Computed values

ScNbB3 (Cmcm) by r2SCAN meta-GGA => γ (most stable face and termination, B-rich limit) 1.09 J m-2, work function Φ for the most stable facet and termination at the B-rich limit 2.96 eV